Calculated properties

formula; symmetry; case; functional; 50th-percentile optical transition energy [eV]
ZnCdC2N4; #164; (3,3) superlattice; HSE; 8.380
Rb2Pb2AsBi; P3m1; -; TM; 2.117
delafossite CuAlO2; #166; -; HSE06+BSE; 4.876
post-perovskite MgGeO3; Cmcm; -; revM11; 19.38
LuKF4; #123; -; HSE06+BSE; 11.78
Ga2VPO8; #81; (1,1) superlattice; MS0; 8.820
La2S3; #11; -; HLE17; 5.208
LiBSe2; I-42d; -; r2SCAN+D4; 6.419
rutile GeO2; -; -; HSE; 13.10
ordered Sc0.5In0.5N; #113; (2,2) superlattice; GW (G0W0 from HSE06); 7.030
BiNbO4; #36; -; r2SCAN+rVV10; 6.187
PbSe2; #58; -; HLE16; 4.212